First-principles data

At the r²SCAN+rVV10 shifted to the HSE06 gap level, Na3Ac2BiS6 (space group C2/m) shows a refractive index at 589 nm normal to the ab plane of 2.43, an index of refraction along a at a wavelength of 589 nm of 2.58 and an index of refraction for b-polarized light (589 nm) of 2.58.

At the r²SCAN+rVV10 level, IrWTe4 (space group Cm, no. 8) shows a pressure derivative of the band gap of -186 meV/GPa, a calculated hydrostatic deformation potential of the gap (dE_g/dlnV) of 5.88 eV, a calculated derivative of the smallest direct gap with respect to ln V of 5.74 eV, a logarithmic volume derivative of the magnetic moment of 0.49 and a K of 31.5 GPa.